With r2SCAN+rVV10 with HSE06 band edges, we obtain for a CuBr (110)/ScAlO3 (100) stack a valence band lineup (CuBr measured from ScAlO3) of 3.36 eV and a conduction band lineup (CuBr measured from ScAlO3) of -0.991 eV. With r2SCAN+rVV10, we obtain for hexagonal Co (0001) on WN (0001), fit 2 a separation work of 5.73 J m⁻², a d_min (film–substrate) of 2.35 Å and a V_CPD of -0.290 eV. With r2SCAN+rVV10, we obtain for MoB (001) on AlN (10-10) (remark: this method failed a lab check: work of separation) a separation work of 2.21 J m⁻². Calculations on Cu (110) on tetragonal GeO2 (110) with r2SCAN+rVV10 (remark: this method failed a lab check: work of separation) yield a separation work of 1.44 J m⁻².